Calculated properties

- ordered Rb1.5Na0.5MnBr4 [No. 164]: r²SCAN+U+rVV10 conduction-band density-of-states effective mass 0.46 m_e, conduction-band effective DOS at room temperature 7.8e+18 cm^-3, energy difference from the first conduction band to the next with the same spin 0.35 eV, hole effective mass mh* 2.5 m_e, density-of-states mass md* for holes 5.3 m_e, effective valence band density of states (300 K) 3e+20 cm^-3
- AlAs3Cl4S5 [No. 11]: r²SCAN+rVV10 conduction-band density-of-states effective mass 5.2 m_e, conduction-band effective DOS at room temperature 3e+20 cm^-3, gap to the next-higher conduction band 0.00 eV, hole effective mass mh* 4.8 m_e, density-of-states mass md* for holes 7.0 m_e, effective valence band density of states (300 K) 4.6e+20 cm^-3
- Bi2CrSe6Tl3 [No. 12]: r²SCAN+rVV10 conduction-band density-of-states effective mass 0.60 m_e, conduction-band effective DOS at room temperature 1.2e+19 cm^-3, energy difference from the first conduction band to the next with the same spin 0.18 eV, separation between Ec↑ and Ec↓ 0.38 eV, hole effective mass mh* 0.58 m_e, density-of-states mass md* for holes 0.50 m_e
- Tl6CdI2Br6 [Fm-3m]: r²SCAN+rVV10 conduction-band density-of-states effective mass 1.2 m_e, conduction-band effective DOS at room temperature 3.4e+19 cm^-3, gap to the next-higher conduction band 0.00 eV, hole effective mass mh* 0.52 m_e, density-of-states mass md* for holes 1.3 m_e, effective valence band density of states (300 K) 3.9e+19 cm^-3
- DyNa3Te6Tm2 [No. 12]: r²SCAN+rVV10 conduction-band density-of-states effective mass 1.3 m_e, conduction-band effective DOS at room temperature 3.7e+19 cm^-3, gap to the next-higher conduction band 0.31 eV, hole effective mass mh* 0.50 m_e, density-of-states mass md* for holes 1.1 m_e, effective valence band density of states (300 K) 2.7e+19 cm^-3
- NbO4PbRb [No. 11]: DFT-r2SCAN conduction-band density-of-states effective mass 3.3 m_e, conduction-band effective DOS at room temperature 1.5e+20 cm^-3, gap to the next-higher conduction band 0.38 eV, hole effective mass mh* 3.4 m_e, density-of-states mass md* for holes 4.5 m_e, effective valence band density of states (300 K) 2.4e+20 cm^-3
- Fr2P2Pd [No. 63]: r²SCAN+rVV10 conduction-band density-of-states effective mass 1.7 m_e, conduction-band effective DOS at room temperature 5.4e+19 cm^-3, gap to the next-higher conduction band 0.44 eV, hole effective mass mh* 1.1 m_e, density-of-states mass md* for holes 2.1 m_e, effective valence band density of states (300 K) 7.6e+19 cm^-3
- C11H13N3O3 [No. 4]: r²SCAN+rVV10 conduction-band density-of-states effective mass 11 m_e, conduction-band effective DOS at room temperature 8.7e+20 cm^-3, gap to the next-higher conduction band 0.00 eV, hole effective mass mh* 13 m_e, density-of-states mass md* for holes 10 m_e, effective valence band density of states (300 K) 8e+20 cm^-3
- CsCeTe2 [R-3m]: r²SCAN+rVV10 conduction-band density-of-states effective mass 21 m_e, conduction-band effective DOS at room temperature 2.4e+21 cm^-3, energy difference from the first conduction band to the next with the same spin 0.00 eV, density-of-states mass md* for holes 26 m_e, effective valence band density of states (300 K) 3.4e+21 cm^-3, splitting between the top valence band and the next same-spin band 0.81 eV
- Br4F2OsTl2 [No. 12]: r²SCAN+rVV10 conduction-band density-of-states effective mass 9.9 m_e, conduction-band effective DOS at room temperature 7.8e+20 cm^-3, energy difference from the first conduction band to the next with the same spin 0.00 eV, hole effective mass mh* 3.9 m_e, density-of-states mass md* for holes 5.6 m_e, effective valence band density of states (300 K) 3.3e+20 cm^-3
- Cs2InKSb2 [No. 72]: r²SCAN+rVV10 conduction-band density-of-states effective mass 2.0 m_e, conduction-band effective DOS at room temperature 7.2e+19 cm^-3, gap to the next-higher conduction band 0.09 eV, hole effective mass mh* 1.2 m_e, density-of-states mass md* for holes 2.3 m_e, effective valence band density of states (300 K) 8.7e+19 cm^-3
- Cl5NaNpTl [No. 15]: r²SCAN+rVV10 conduction-band density-of-states effective mass 15 m_e, conduction-band effective DOS at room temperature 1.5e+21 cm^-3, energy difference from the first conduction band to the next with the same spin 0.00 eV, separation between Ec↑ and Ec↓ 0.66 eV, hole effective mass mh* 13 m_e, density-of-states mass md* for holes 6.7 m_e
- CuPaRbTe3 [No. 63]: r²SCAN+rVV10 conduction-band density-of-states effective mass 9.7 m_e, conduction-band effective DOS at room temperature 7.5e+20 cm^-3, energy difference from the first conduction band to the next with the same spin 0.00 eV, density-of-states mass md* for holes 23 m_e, effective valence band density of states (300 K) 2.8e+21 cm^-3, splitting between the top valence band and the next same-spin band 0.00 eV
- InMg2N4Ta [No. 121]: DFT-r2SCAN conduction-band density-of-states effective mass 1.3 m_e, conduction-band effective DOS at room temperature 3.8e+19 cm^-3, gap to the next-higher conduction band 1.39 eV, hole effective mass mh* 1.9 m_e, density-of-states mass md* for holes 5.1 m_e, effective valence band density of states (300 K) 2.9e+20 cm^-3
- C24H22Cu2I2N4 [No. 2]: r²SCAN+rVV10 conduction-band density-of-states effective mass 3.5 m_e, conduction-band effective DOS at room temperature 1.6e+20 cm^-3, gap to the next-higher conduction band 0.05 eV, hole effective mass mh* 20 m_e, density-of-states mass md* for holes 14 m_e, effective valence band density of states (300 K) 1.3e+21 cm^-3
- KNa2NiO2 [No. 14]: DFT-r2SCAN conduction-band density-of-states effective mass 24 m_e, conduction-band effective DOS at room temperature 3e+21 cm^-3, energy difference from the first conduction band to the next with the same spin 0.00 eV, hole effective mass mh* 18 m_e, density-of-states mass md* for holes 12 m_e, effective valence band density of states (300 K) 1e+21 cm^-3
- zirconium tetrafluoride [No. 141]: DFT-r2SCAN conduction-band density-of-states effective mass 13 m_e, conduction-band effective DOS at room temperature 1.1e+21 cm^-3, gap to the next-higher conduction band 0.29 eV, hole effective mass mh* 2.8 m_e, density-of-states mass md* for holes 3.8 m_e, effective valence band density of states (300 K) 1.9e+20 cm^-3
- KNbO3 [Amm2]: DFT-r2SCAN conduction-band density-of-states effective mass 0.61 m_e, conduction-band effective DOS at room temperature 1.2e+19 cm^-3, gap to the next-higher conduction band 0.28 eV, hole effective mass mh* 1.9 m_e, density-of-states mass md* for holes 4.5 m_e, effective valence band density of states (300 K) 2.4e+20 cm^-3
- Ge4Li10O16Zn3 [No. 1]: DFT-r2SCAN conduction-band density-of-states effective mass 0.47 m_e, conduction-band effective DOS at room temperature 8e+18 cm^-3, gap to the next-higher conduction band 1.29 eV, hole effective mass mh* 7.2 m_e, density-of-states mass md* for holes 7.7 m_e, effective valence band density of states (300 K) 5.4e+20 cm^-3
- ordered CdTe0.75Se0.25 [No. 25]: r²SCAN+rVV10 conduction-band density-of-states effective mass 0.094 m_e, conduction-band effective DOS at room temperature 7.2e+17 cm^-3, gap to the next-higher conduction band 1.75 eV, hole effective mass mh* 0.51 m_e, density-of-states mass md* for holes 1.0 m_e, effective valence band density of states (300 K) 2.5e+19 cm^-3
- BaF6Te [No. 43]: DFT-r2SCAN conduction-band density-of-states effective mass 5.4 m_e, conduction-band effective DOS at room temperature 3.1e+20 cm^-3, gap to the next-higher conduction band 0.03 eV, hole effective mass mh* 12 m_e, density-of-states mass md* for holes 13 m_e, effective valence band density of states (300 K) 1.2e+21 cm^-3
- GaI4K2Tl [No. 10]: r²SCAN+rVV10 conduction-band density-of-states effective mass 0.54 m_e, conduction-band effective DOS at room temperature 1e+19 cm^-3, gap to the next-higher conduction band 0.55 eV, hole effective mass mh* 2.9 m_e, density-of-states mass md* for holes 4.5 m_e, effective valence band density of states (300 K) 2.4e+20 cm^-3
- AgCd2GaS4 [I-42m]: DFT-r2SCAN conduction-band density-of-states effective mass 0.17 m_e, conduction-band effective DOS at room temperature 1.8e+18 cm^-3, gap to the next-higher conduction band 1.94 eV, hole effective mass mh* 1.2 m_e, density-of-states mass md* for holes 1.7 m_e, effective valence band density of states (300 K) 5.7e+19 cm^-3
- CuCoCrO4 [P4122]: r²SCAN+U conduction-band density-of-states effective mass 5.0 m_e, conduction-band effective DOS at room temperature 2.8e+20 cm^-3, energy difference from the first conduction band to the next with the same spin 0.05 eV, separation between Ec↑ and Ec↓ 1.90 eV, hole effective mass mh* 5.2 m_e, density-of-states mass md* for holes 8.9 m_e